DFT results

low quartz (silica), arsenic-nitrogen pair (As_Si–N_O), charge -1, spin 1/2, about C1 symmetry, nucleus: O with 2 Si at 1.60 to 1.61 Å, 4.4 Å from the atom with the most spin
functional: hybrid DFT (HSE06)
remark: this charge is never the stable one
N_p↑ − N_p↓ in the atom's PAW sphere: 0.004 electrons